Computed values

NbAs (niobium monoarsenide) in I4$_1$md, No. 109, suspended (001)-oriented film, 2.95 nm in thickness,, 20 atomic planes, different top and bottom terminations (top: Nb), ordered array of 8.3 H adatoms per nm² on the upper surface
functional: RPBE on rescaled r2SCAN geometries
remark: not checked against measurements
energy of adsorption per hydrogen atom from 1/2 H$_2$, negative when bound, neglecting zero-point vibrations: -0.58 eV